Computed values

Compound, Symmetry, Case, Functional, Remark, Result
NiZnSn2, "P-3m1, no. 164", "-3% biaxial strain in the (0001) plane, other dimensions held", PBEsol, doubtful, elastic strain energy 24.89 meV atom⁻¹
lithium calcium aluminum fluoride (LiCAF), -, "+2% biaxial strain in the (0001) plane, other dimensions held", PBE, -, "elastic strain energy 3.212 meV atom⁻¹; average in-plane normal stress (+ tensile, − compressive) 2.783 GPa"
InGaSeTe, "P-3m1, no. 164", "+2% biaxial strain in the (0001) plane, other dimensions held", PBE+D3(BJ), -, "elastic strain energy 5.505 meV atom⁻¹; average in-plane normal stress (+ tensile, − compressive) 1.498 GPa"
zirconium titanate, "Pmmm, no. 47", "+2% uniaxial strain along [001], other dimensions held", rigid-ion Morse (force field), -, elastic strain energy 6.744 meV atom⁻¹; applied uniaxial stress (σ > 0 for tension) 8.903 GPa
L10 AuCu, "P4/mmm, no. 123", +2% biaxial strain in the (001) plane, PET-OMat-S (machine-learned potential), -, "elastic strain energy 1.131 meV atom⁻¹; average in-plane normal stress (+ tensile, − compressive) 0.513 GPa"
LuCoGa5, "P4/mmm, no. 123", "-3% uniaxial strain along [001], other dimensions held", SevenNet-l3i5 (machine-learned potential), -, elastic strain energy 7.247 meV atom⁻¹; applied uniaxial stress (σ > 0 for tension) -4.688 GPa
TaV2CN2, "Amm2, no. 38", -2.4% biaxial strain in the (001) plane, PET-OMAD-S (machine-learned potential), -, "elastic strain energy 24.37 meV atom⁻¹; average in-plane normal stress (+ tensile, − compressive) -18.58 GPa"
yttrium tantalate, "P21, no. 4", "+2.4% biaxial strain in the (001) plane, other dimensions held", PET-OMat-S+D3(BJ) (machine-learned potential), -, "elastic strain energy 18.70 meV atom⁻¹; average in-plane normal stress (+ tensile, − compressive) 9.771 GPa"
Zr5CuPb3, P63/mcm, +1% biaxial strain in the (0001) plane, MACE-MPA-0 (machine-learned potential), -, "elastic strain energy 3.479 meV atom⁻¹; average in-plane normal stress (+ tensile, − compressive) 2.467 GPa"
TiVCo2Si2, "P21/m, no. 11", -1% biaxial strain in the (001) plane, MACE-MPA-0 (machine-learned potential), -, "elastic strain energy 2.191 meV atom⁻¹; average in-plane normal stress (+ tensile, − compressive) -2.797 GPa"
Ga5AlN4As2, "P3m1, no. 156", +0.75% shear strain between [0001] and [1-100], PET-MAD-S 1.6 (machine-learned potential), -, elastic strain energy 0.135 meV atom⁻¹; shear stress σ_s 0.416 GPa
Ti7C3N4, "R3m, no. 160", +0.75% biaxial strain in the (11-20) plane, PET-MAD-S 1.6 (machine-learned potential), -, "elastic strain energy 1.863 meV atom⁻¹; average in-plane normal stress (+ tensile, − compressive) 3.952 GPa"
Ge3Si5, "Cmm2, no. 35", -1.6% uniaxial strain along [010], r²SCAN, -, elastic strain energy 2.883 meV atom⁻¹; applied uniaxial stress (σ > 0 for tension) -2.705 GPa
W2Se3S, -, "two-dimensional (2D) nanosheet, +1% biaxial strain in its plane", SevenNet-0 (machine-learned potential), -, elastic strain energy 2.651 meV atom⁻¹; mean in-plane stress (σ_xx + σ_yy)/2 (negative in compression) 1.334 N/m
MgZnO2, "P4/mmm, no. 123", +1.5% biaxial strain in the (001) plane, rigid-ion Morse (force field), -, "elastic strain energy 4.056 meV atom⁻¹; average in-plane normal stress (+ tensile, − compressive) 4.478 GPa"
zinc-blende ZnS, -, +0.5% biaxial strain in the (111) plane, PBEsol, -, "elastic strain energy 0.429 meV atom⁻¹; average in-plane normal stress (+ tensile, − compressive) 0.790 GPa"